clean Si(100) surface with the p(2×2) buckled-dimer reconstruction, one impact of a neutral 5 eV Cl atom, incident along the normal, on a line that passes 1.79 Å from Si at the top and 0.84 Å from Si 1.4 Å below the top, slab at 0 K, at the moment of the greatest force on the projectile by r²SCAN (remark: not checked against measurements; one trajectory, not a mean) -> PE vs. resting slab + distant projectile -0.26 eV
clean Pt(111), one impact of a neutral 6.8 eV Xe atom, incident at 30° from the normal, on a line that passes 0.53 Å from Pt at the top and 0.58 Å from Pt 2.3 Å below the top, slab at 0 K, at the moment of the greatest force on the projectile by PBEsol on r²SCAN geometries (remark: not checked against measurements; one trajectory, not a mean) -> PE vs. resting slab + distant projectile 3.65 eV
clean W(100), one impact of a neutral 15 eV He atom, incident along the normal, on a line that passes 1.29 Å from W at the top and 1.64 Å from W at the top, slab at 0 K, at the moment of the greatest force on the projectile by PBEsol on r²SCAN geometries (remark: not checked against measurements; one trajectory, not a mean) -> PE vs. resting slab + distant projectile 11.03 eV